SiO2 on Si(110), Si atom (bonded to 2 H at 1.48 to 1.50 Å and 2 Si at 2.33 to 2.34 Å; bonded to the added H; 0.1 Å into the Si from the interface) at interstitial H (charge -1; 1.3 Å into the amorphous SiO2 from the interface) in a stack by hybrid DFT (HSE06) (remark: one small model of the interface) → intrinsic-atomic-orbital (IAO) charge of Si (ground state) 0.14 e
HfO2/SiO2 on Si0.75Ge0.25(001) pseudomorphically strained to Si, Si atom (bonded to 2 O at 1.64 to 1.67 Å and 2 Si at 2.34 to 2.39 Å; bonded to the added O; 0.4 Å into the Si0.75Ge0.25 from the Si0.75Ge0.25/SiO2 interface at the channel's upper face) at an O vacancy with added H and OH (charge 0; 0.2 Å into the amorphous SiO2 from the Si0.75Ge0.25/SiO2 interface at the channel's upper face) in a stack by hybrid DFT (HSE06) (remark: one small model of the interface; the alloy is an ordered stand-in) → intrinsic-atomic-orbital (IAO) charge of Si (ground state) 1.05 e